formula  space group  system  functional  result
Cu2InGaS4  No. 121  -  HSE06  net magnetic moment μ 0.00 μB per atom
Y2Hf2N3  No. 12  (001) surface  r2SCAN  surface energy 1.80 J/m2
Ni21B6Sb2  No. 225  -  r2SCAN  incompressibility 233 GPa
MgV2Ru3  No. 164  neutral missing vanadium atom (Va_V), V-rich regime  r2SCAN  E_f 3.50 eV